optB88-vdW//rev-vdW-DF2 predicts that Mo(CH2CHCH2)4 adsorbed on Mo(110) with an H precoverage of 11.4 nm⁻² (supercell area of 1.75 nm²) (remark: the same calculation in rev-vdW-DF2 missed its lab check on clean surfaces) has an adsorption energy (negative if bound) of -1.29 eV and a change in adsorption energy from the clean surface (positive if weaker) of 0.87 eV. r2SCAN+rVV10//rev-vdW-DF2 predicts that adsorbed CH3 on Rh(111) (cyclopentadienyl precoverage 1.9 nm⁻²) (supercell area of 1.57 nm²) (remark: the same calculation in rev-vdW-DF2 missed its lab check on clean surfaces; the slab's lower magnetic state isn't used) has an adsorption energy (negative if bound) of -1.93 eV. rev-vdW-DF2//r2SCAN+rVV10 predicts that octafluorocyclobutane adsorbed on Si(100)-(2×1), with one NH2 and one H on each dimer, and every NH2 on the same side of the row (molecular adsorption, coverage 0.85 nm⁻²) (remark: not checked against measurements) has an adsorption energy (negative if bound) of -0.26 eV. RPBE predicts that adsorbed OH on clean RuO2(110) (molecular adsorption, coverage 0.85 nm⁻²) (remark: the same calculation in r2SCAN+rVV10 missed its lab check; the slab's magnetism is unchecked) has an adsorption energy (negative if bound) of -2.51 eV.